Within r2SCAN+rVV10, the antipolar Pbca phase of Hf$_{0.5}$Zr$_{0.5}$O$_2$ with Mg substituted on 3.12% of the cation sites and 1.56% of the O sites vacant for charge compensation (clamped to the polar phase's (111) plane at -1% biaxial strain, in its own lowest orientation, one quasi-random Zr16Hf15MgO63 cell) is found to have an effective coordination number of O of 3.4 and a mean bond length of O of 2.131 Å.